Calculations on a neutral Ir vacancy defect in Ir<sub>2</sub>SrB<sub>2</sub> [Fddd] (supercell of 30 atoms) with GAM yield a DOS near E<sub>F</sub> (about ±0.4 eV) of 0.248 states/eV per atom. With r2SCAN+SOC, we obtain for a substitutional Hf impurity at the Lu site in AlPtLu [Pnma] (substitution level 1/8) a DOS near E<sub>F</sub> (about ±0.4 eV) of 0.458 states/eV per atom. Calculations on Nb<sub>7</sub>TaAs<sub>2</sub>P<sub>6</sub> [Cm] with DFT (PBEsol) yield a DOS near E<sub>F</sub> (about ±0.4 eV) of 0.248 states/eV per atom. With r2SCAN+SOC, we obtain for a neutral Ba vacancy defect in ZnSnBaSb<sub>2</sub> [Cc] (supercell of 30 atoms) (remark: doubtful) a DOS near E<sub>F</sub> (about ±0.4 eV) of 0.203 states/eV per atom. With BEEF-vdW, we obtain for Cd substituting for Al in TiCu2Al [Fm-3m] (1 in 8) a DOS near E<sub>F</sub> (about ±0.4 eV) of 0.483 states/eV per atom. Calculations on a substitutional Mn impurity at the Co site in NiCo<sub>2</sub>Ir [P4/mmm] (25% Mn substitution) with OFR2 yield a DOS near E<sub>F</sub> (about ±0.4 eV) of 1.165 states/eV per atom, a spin polarisation of the electronic states near the Fermi level of -2.83 %, a M<sub>tot</sub> per cell of 9.495 μ_B and a largest single-site spin moment (m<sub>max</sub>) of 2.988 μ_B. With optPBE-vdW, we obtain for a neutral Pt vacancy defect (site 2 of 5) in Pt<sub>14</sub>VTa [P4/mmm] (supercell of 32 atoms) a DOS near E<sub>F</sub> (about ±0.4 eV) of 0.982 states/eV per atom. Calculations on Sr2AgGa [P21/m] with DFT (PBEsol) yield a DOS near E<sub>F</sub> (about ±0.4 eV) of 0.756 states/eV per atom. Calculations on a neutral Bi-on-Ti antisite in Ti6InBi [Pm-3] (32-atom cell) with HSEsol yield a DOS near E<sub>F</sub> (about ±0.4 eV) of 0.933 states/eV per atom. With DFT (r2SCAN), we obtain for a substitutional Cd impurity at the Pd site (site 2 of 3) in Pd<sub>5</sub>Zr<sub>3</sub> [P4/mmm] (substitution level 1/20) a DOS near E<sub>F</sub> (about ±0.4 eV) of 0.571 states/eV per atom. With r2SCAN-L, we obtain for V<sub>5</sub>Se<sub>4</sub> [I4/m] a DOS near E<sub>F</sub> (about ±0.4 eV) of 0.769 states/eV per atom. Calculations on Au<sub>2</sub>Nb<sub>3</sub> [I4/mmm] with WC yield a DOS near E<sub>F</sub> (about ±0.4 eV) of 0.670 states/eV per atom. Calculations on a neutral Cu vacancy defect (next to 9 Cu and 3 Rh) in Cu<sub>5</sub>Rh [R32] (supercell of 24 atoms) with SCAN+rVV10 yield a DOS near E<sub>F</sub> (about ±0.4 eV) of 0.530 states/eV per atom. With BEEF-vdW, we obtain for a neutral Fe vacancy (site 4 of 5) in Fe14AlSi [P4/mmm] (32-atom cell) a DOS near E<sub>F</sub> (about ±0.4 eV) of 0.867 states/eV per atom, a spin polarisation of the electronic states near the Fermi level of -26.58 %, a M<sub>tot</sub> per cell of 62.18 μ_B and a largest single-site spin moment (m<sub>max</sub>) of 2.556 μ_B. Calculations on neutral antisite Cu on the Ni sublattice in Al<sub>3</sub>CuNi [R3m] (supercell of 35 atoms) with HISS yield a DOS near E<sub>F</sub> (about ±0.4 eV) of 0.251 states/eV per atom. Calculations on a substitutional P impurity at the C site in Mo<sub>2</sub>SrSi<sub>2</sub>C [P4/mmm] (substitution level 1/4) with HSE03 yield a DOS near E<sub>F</sub> (about ±0.4 eV) of 0.361 states/eV per atom. Calculations on Zn3CdGe2Pb2As8 [C2] with DFT (PBEsol) yield a DOS near E<sub>F</sub> (about ±0.4 eV) of 0.151 states/eV per atom and a mixing enthalpy with respect to I-42m Zn<sub>2</sub>GePbAs<sub>4</sub> and I-42m Cd<sub>2</sub>GePbAs<sub>4</sub> of 3.200 meV per atom. With DFT (PBEsol), we obtain for a substitutional As impurity at the Ge site in Ti<sub>3</sub>Zr<sub>3</sub>Ge<sub>2</sub>Si [P31m] (substitution level 1/12) a DOS near E<sub>F</sub> (about ±0.4 eV) of 0.713 states/eV per atom. With HSE06+D3(BJ), we obtain for ordered NiSe<sub>1.5</sub>S<sub>0.5</sub> [C2/m] a DOS near E<sub>F</sub> (about ±0.4 eV) of 0.335 states/eV per atom. With hybrid DFT (HSE06), we obtain for a neutral Si vacancy defect (site 1 of 7) in ordered Ge<sub>0.0625</sub>Si<sub>0.9375</sub> [R3] (supercell of 32 atoms) a DOS near E<sub>F</sub> (about ±0.4 eV) of 0.142 states/eV per atom. Calculations on neutral interstitial H in Ga<sub>8</sub>Co<sub>4</sub>Y [I4/mmm] (supercell of 26 atoms) with hybrid DFT (HSE06) yield a DOS near E<sub>F</sub> (about ±0.4 eV) of 0.352 states/eV per atom. Calculations on a substitutional Zn impurity at the Ga site in GaIr<sub>3</sub>Y<sub>2</sub> [P6<sub>3</sub>/mmc] (substitution level 1/6) with r2SCAN+SOC yield a DOS near E<sub>F</sub> (about ±0.4 eV) of 0.666 states/eV per atom. Calculations on a substitutional Ca impurity at the Mg site in InIr<sub>2</sub>Mg [Fm-3m] (substitution level 1/8) with optB86b-vdW yield a DOS near E<sub>F</sub> (about ±0.4 eV) of 0.390 states/eV per atom. With HSE12s, we obtain for a neutral Pt vacancy defect (4-fold site) in PdPt<sub>3</sub>Ba<sub>2</sub>Ge<sub>4</sub> [P-4m2] (supercell of 30 atoms) a DOS near E<sub>F</sub> (about ±0.4 eV) of 0.455 states/eV per atom.